Computed values

Crystal	Space group	Theory	Remark	Energy of mixing from HfSiO4 and HfGeO4 in the Cmmm structure [meV/atom]
Hf2SiGeO8	Immm, orthorhombic	MACE-MPA-0 (machine-learned potential)	doubtful: the cell and its end members may not have kept one structure	1.320